Computed values

unpassivated Ta(110) surface, reaction BH3 → BH2* + H* (dissociative adsorption), 1.23 nm² surface cell by r²SCAN+rVV10 → R(B-H) in the transition-state geometry, bond broken 1.73 Å, lower bound on the imaginary frequency of the transition state 654 1/cm